compound, system, method, remark, result
amorphous In-Ga-Zn oxide (In:Ga:Zn = 10:1:1), "O atom (bonded to 4 In; 3.05 Å from the defect) at an O vacancy (charge +2; the missing O was bonded to 3 In; nearest metals In at 2.3 Å, In at 2.3 Å, In at 2.5 Å, In at 3.1 Å and In at 3.2 Å)", r²SCAN, such values missed their lab check; a learned potential made the glass, ¹⁷O QCC (C_Q) 3.24 MHz; EFG asymmetry parameter η 0.88
a-InGaZnO (In:Ga:Zn = 5:1:6), "O atom (bonded to 2 In and 2 Zn; 3.21 Å from the defect) at interstitial H (charge +1; as a hydroxyl; nearest metals Zn at 2.6 Å, In at 2.7 Å, In at 2.7 Å, In at 2.9 Å and Zn at 2.9 Å)", LAK on r2SCAN geometries, such values missed their lab check; a learned potential made the glass, ¹⁷O QCC (C_Q) -2.65 MHz
amorphous InGaZnO₄ generated with a cooling rate of 3 K/ps, "O atom (bonded to 1 In and 2 Ga; 3.60 Å from the defect) at an O vacancy (charge +2; the missing O was bonded to 2 Ga and 2 Zn; nearest metals Ga at 2.1 Å, Zn at 2.2 Å, Zn at 2.3 Å, Ga at 2.3 Å and In at 3.4 Å)", LAK on r2SCAN geometries, such values missed their lab check; a learned potential made the glass, ¹⁷O QCC (C_Q) 4.82 MHz
a-InGaZnO (In:Ga:Zn = 2:2:1), "O atom (bonded to 2 In and 1 Ga at 1.80 to 2.12 Å) (the higher in coupling of 2 such), defect-free quenched configuration #2", HSE06 on r2SCAN geometries, such values missed their lab check; a learned potential made the glass, ¹⁷O QCC (C_Q) 4.53 MHz